Computed values

When LiLa2OsO6 in P21/c is calculated with r²SCAN, the bulk over shear modulus is 1.86, the longitudinal sound speed is 4.90 km/s, the transverse sound speed is 2.74 km/s, the mean sound speed is 3.05 km/s, the Debye temperature is 392 K and the minimum lattice thermal conductivity is 1.1 W/(m K).

When Ag4ZnF6 in P4/mnc is calculated with r²SCAN, the volume is 14 Å³ per atom.

When uranyl divanadate in P21/c, monoclinic is calculated with r²SCAN, the calculated least direct gap is 2.48 eV and the calculated band gap with spin-orbit coupling is 2.13 eV.

We ran r²SCAN+U+rVV10 on Mn2AtBr3 in P-3m1, trigonal and found that its electron density of states mass is 2.0 m_e, its effective density of conduction states at 300 K is 7.3e+19 per cm³, its distance to the next conduction band of its spin is 0.06 eV, its hole mass is 1.5 m_e, its hole density of states mass is 3.0 m_e and its effective density of valence states at 300 K is 1.3e+20 per cm³.

We ran r²SCAN on the 119Sn Mössbauer spectrum of Ti4ZnSn in C2/m and found that its isomer shift against CaSnO3 or SnO2 (Sn) is 1.65 mm/s, its quadrupole splitting (Sn) is 0.35 mm/s, its field gradient Vzz (Sn) is -4.11 ×10²¹ V/m² and its field gradient's asymmetry (Sn) is 0.46.

We ran r²SCAN+rVV10 on Cs3Pb2CdBr9 in P-3m1 and found that its electron density of states mass is 0.32 m_e, its effective density of conduction states at 300 K is 4.5e+18 per cm³, its distance to the next conduction band is 1.19 eV, its hole mass is 0.61 m_e, its hole density of states mass is 2.5 m_e and its effective density of valence states at 300 K is 1e+20 per cm³.

When HgCdF6 in R-3 is calculated with r²SCAN, the sizes of spin moments (with spin-orbit coupling, Hg) is 0.56 μB and the sizes of spin moments (with spin-orbit coupling, F) is 0.21 μB.

We ran r²SCAN+U on SrBiPuO6 in P-31c, trigonal and found that its nearest neighbours (Pu–O) is 2.01 Å, its nearest neighbours (Bi–O) is 2.34 Å and its nearest neighbours (Sr–O) is 2.56 Å.

We ran r²SCAN+rVV10 on Rb2ZrBr4F2 in C2/m, monoclinic and found that its field gradient Vzz (Rb) is 1.12 ×10²¹ V/m², its field gradient's asymmetry (Rb) is 0.36, its quadrupole coupling size (Rb) is 3.61 MHz, its highest NQR line (Rb) is 1.84 MHz, its field gradient Vzz (Zr) is -18.5 ×10²¹ V/m² and its field gradient's asymmetry (Zr) is 0.03.

We ran r²SCAN+rVV10 on La2ZnBi4 in P-4m2, tetragonal and found that its resistivity times mean free path along worst axis is 64.8 ×10⁻¹⁶ Ω m².

When Rb4AgCd3F12 in Im-3m, cubic is calculated with r²SCAN, the distance to the next valence band of its spin is 0.28 eV.

When gadolinium oxycarbonate in Cmcm, orthorhombic is calculated with r²SCAN, the distance to the next valence band of its spin is 0.06 eV.

When NiV2Te6 in C2/m is calculated with r²SCAN+rVV10, the shear modulus is 15.1 GPa, the Young's modulus is 39.5 GPa, the Poisson ratio is 0.31, the density is 6.80 g/cm³, the hydrostatic bulk modulus is 30.9 GPa and the universal anisotropy index is 2.2.

We ran r²SCAN+U on Na3Cd2FeO6 in C2/m and found that its Curie Weiss temperature is -3.1 K.

When LaO(O2) in Cmcm, orthorhombic is calculated with r²SCAN, the shear modulus is 37.8 GPa, the Young's modulus is 101 GPa, the Poisson ratio is 0.33, the density is 5.76 g/cm³, the hydrostatic bulk modulus is 92.9 GPa and the universal anisotropy index is 2.7.

When CaPdAlGe2 in I-4m2, tetragonal is calculated with r²SCAN, the electrons per atom (filled shells, Ge 4p) is 3.3 and the band centre from the Fermi level (filled shells, Ge 4p) is -3.69 eV.